{"compound": "ordered Al0.5Ga0.5P0.5As0.25Sb0.25", "space_group": "C2", "system": "1 + 1 superlattice", "method": "PET-OMat-S (machine-learned potential)", "speed of sound (shear waves, polycrystal) [km s⁻¹]": 3.152, "θD^el [K]": 363.1}
{"compound": "AlInGaP2As", "space_group": "Pmm2", "system": "1 + 1 superlattice", "method": "GGA-PBE", "speed of sound (shear waves, polycrystal) [km s⁻¹]": 3.086, "θD^el [K]": 356.4}
{"compound": "Ba2Ag2BiAs", "space_group": "P-6m2", "system": "1 + 1 superlattice", "method": "GGA-PBEsol", "speed of sound (shear waves, polycrystal) [km s⁻¹]": 1.914, "θD^el [K]": 205.0}